DFT results

r²SCAN+rVV10 predicts that Cs5AtCl4 (I4/m) has a splitting of the top two valence bands of 0.25 eV.

r²SCAN+rVV10 predicts that C14H7Cl2FN2O3 (P-1) has a splitting of the top two valence bands of 0.01 eV.

r²SCAN+rVV10 predicts that Sr2Mg2As3 (C2/m) has a splitting of the top two valence bands of 0.40 eV.

r²SCAN predicts that BaSrSiO4 (P212121) has a splitting of the top two valence bands of 0.00 eV.

r²SCAN gives NdAsO4 (P21/c) a splitting of the top two valence bands of 0.00 eV.

r²SCAN gives BiMgPaO6 (P312) a splitting of the top two valence bands of 0.21 eV.

r²SCAN gives silver tetrathioarsenate (Pmn21) a splitting of the top two valence bands of 0.00 eV.

r²SCAN gives CuAu-ordered copper aluminium disulphide a splitting of the top two valence bands of 0.00 eV.

r²SCAN+rVV10 predicts that RbHgSbCl6 (P312) has a splitting of the top two valence bands of 0.73 eV.

r²SCAN+rVV10 gives Hg2SnSe4 (I-42m) a splitting of the top two valence bands of 0.00 eV.

r²SCAN gives Ag2UO2(SeO3)2 (P21/c) a splitting of the top two valence bands of 0.00 eV.

r²SCAN predicts that CaSnS2 (P21/c) has a splitting of the top two valence bands of 0.27 eV.